Simulation summary

Y3Au5 in P-62m, (10-10) surface, 18.9 Å film by N12 => near-Fermi-level density of states (DOS, window half-width ≈ 0.2 eV) 0.713 states/eV per atom
hexagonal Sc₃O in P6₃/mcm, Va_{Sc}⁰, calculated in a cell of 24 atoms by HISS => near-Fermi-level density of states (DOS, window half-width ≈ 0.4 eV) 0.695 states/eV per atom